- Zr₃AlN (010)/Cu₃Au (110) stack: r²SCAN+rVV10 W_sep 3.84 J m⁻², minimum atom–atom distance between film and substrate 2.56 Å, contact potential difference Φ(Zr₃AlN) − Φ(Cu₃Au) -0.765 eV
- InSb (100)/ThOS (001) stack: r²SCAN+rVV10 W_sep 0.345 J m⁻², minimum atom–atom distance between film and substrate 2.85 Å, interface dipole barrier -0.553 eV